{"formula": "In3NbO4", "sg": "Imm2", "xc": "M06-HF", "calculated band gap [eV]": 6.0}
{"formula": "Ni2AuGa", "sg": "P4/mmm", "case": "-1.2% biaxial strain in the (001) plane", "xc": "HSE12s", "calculated band gap [eV]": 0.0}
{"formula": "KBeP", "sg": "P-6m2", "xc": "HSE06", "calculated band gap [eV]": 1.9}
{"formula": "Li2BaGeSe2S2", "sg": "Fmm2", "xc": "HSE06", "calculated band gap [eV]": 2.8}